Na6ZnSe2S2 (Cmc21)
functional: r²SCAN+D3(BJ)
remark: doubtful: it includes the strain energy of another functional's geometry
ΔE_mix vs. P63mc Na6ZnSe4 and P63mc Na6ZnS4: 1.099 meV per atom